Formula  Space group  Case  Theory  Remark  Result
orthorhombic CaB₂Te₄  Cccm, no. 66  -  N12  -  volume 26.1 Å3/atom
L12 Ir₃Ti  -  (111) in-plane biaxial strain of +2%  PBEsol  -  softest optical mode frequency at q = 0 (negative if unstable) 116.1 1/cm
tetragonal CdMgSi₂P₄  I4̄, no. 82  -  LDA  -  volume 20.4 Å3/atom
monoclinic Fe₂Sb₂O₇  C2/m, no. 12  fixed Fe₂As₂O₇ cell  PBEsol  -  net magnetic moment μ 0.75 μB per atom
monoclinic YCa₂N₂  C2/m, no. 12  -  HSE12s  -  average DOS within approximately ±0.4 eV of the Fermi level 0.130 states/eV per atom
rhombohedral BiLa₆Se₁₂  R3̄, no. 148  -  HISS  -  average DOS within approximately ±0.4 eV of the Fermi level 0.118 states/eV per atom
monoclinic SnNa₂Cl₄F₂  C2/m, no. 12  -  r2SCAN+D3(BJ)-ATM  -  max. Γ phonon freq. (computed cell) 483.9 1/cm
TaMoGe2Si2  Amm2  -  PBEsol  -  room-temperature resistivity 15.6 μΩ cm
tetragonal Sn₂Au₄SbBi  I4/mmm, no. 139  -  WC  doubtful: it includes the strain energy of another functional's geometry  ΔEf 0.04 eV atom⁻¹
hexagonal YSi₂  -  -  LDA  -  softest optical mode frequency at q = 0 (negative if unstable) 136.4 1/cm
tetragonal CuIr₂Nb  I4/mmm, no. 139  -  optB88-vdW  doubtful: it includes the strain energy of another functional's geometry  ΔEf -0.42 eV atom⁻¹
rhombohedral Al₂PtSr  R3̄m, no. 166  -  PET-OMat-S (machine-learned potential)  -  softest optical mode frequency at q = 0 (negative if unstable) 58.92 1/cm